Simulation summary

Calculations on NiCu3 (C2/m) with PBEsol yield a shortest center-to-vertex distance in the Cu coordination polyhedron of 2.483 Å and a first-shell Cu bond distance (max.) of 2.515 Å.